First-principles data

Task: estimate the PBE+D3(BJ) result for Li2NaKSe2 in P4mm.
Answer: lowest ω_opt(Γ) (< 0 if imaginary) 95.74 cm-1, ⟨ε_∞⟩ 4.316, zero-frequency electronic refractive index (directional average) 2.078 and n_e − n_o -0.031

Q: What does SevenNet-l3i5 (machine-learned potential) give for AlPtMo3Nb3 in R3?
A: The lowest ω_opt(Γ) (< 0 if imaginary) is 95.93 cm-1.

Task: estimate the MACE-MPA-0 (machine-learned potential) result for FeMn in P4/mmm (+2.4% uniaxial strain along [001]).
Answer: lowest ω_opt(Γ) (< 0 if imaginary) 74.69 cm-1

Q: What does r2SCAN+rVV10 give for CdTeMoO6 in P-42_1m?
A: The lowest ω_opt(Γ) (< 0 if imaginary) is 46.04 cm-1.

Q: What does LDA give for fluorite-type CoSi2 in Fm-3m (-4.5% biaxial strain in the (001) plane)?
A: The lowest ω_opt(Γ) (< 0 if imaginary) is 310.8 cm-1.

Q: What does PET-MAD-S 1.6 (machine-learned potential) give for ordered Cd0.5Zn0.5O in P-4m2 (+0.75% uniaxial strain along [100])?
A: The lowest ω_opt(Γ) (< 0 if imaginary) is 102.7 cm-1.

Task: estimate the PBEsol result for ordered Ba0.5Sr0.5O in P4/mmm (at 3 GPa).
Answer: lowest ω_opt(Γ) (< 0 if imaginary) -74.65 cm-1 and ⟨ε_∞⟩ 4.173

Q: What does MACE-MPA-0 (machine-learned potential) give for HfGeO4 in Pc?
A: The lowest ω_opt(Γ) (< 0 if imaginary) is 93.44 cm-1.

Task: estimate the PBEsol result for InPt2YP in P4/nmm.
Answer: lowest ω_opt(Γ) (< 0 if imaginary) 28.24 cm-1

Q: What does PBE give for ordered KCl0.5Br0.5 in R-3m (+0.75% biaxial strain in the (0001) plane)?
A: The lowest ω_opt(Γ) (< 0 if imaginary) is 77.92 cm-1.

Q: What does LDA give for Li4ClI3 in P3m1?
A: The lowest ω_opt(Γ) (< 0 if imaginary) is 28.14 cm-1.

Task: estimate the PBEsol result for ordered Ge0.25Si0.75O2 in Pmmm.
Answer: lowest ω_opt(Γ) (< 0 if imaginary) 192.5 cm-1

Q: What does PET-OMat-S (machine-learned potential) give for YSrNa3Se4 in P-43m?
A: The lowest ω_opt(Γ) (< 0 if imaginary) is 45.75 cm-1.

Task: estimate the PET-OMAD-S (machine-learned potential) result for ZnSiN2 in P3m1 (+0.5% uniaxial strain along [0001]).
Answer: lowest ω_opt(Γ) (< 0 if imaginary) 167.7 cm-1

Q: What does PBE+D3(BJ) give for 3R-MoSSe (+2% biaxial strain in the (0001) plane, other dimensions held)?
A: The lowest ω_opt(Γ) (< 0 if imaginary) is 202.5 cm-1, the ⟨ε_∞⟩ is 14.16 and the zero-frequency electronic refractive index (directional average) is 3.763.

Task: estimate the PET-OMat-S (machine-learned potential) result for CoIr2Ru2 in R3m.
Answer: lowest ω_opt(Γ) (< 0 if imaginary) 76.31 cm-1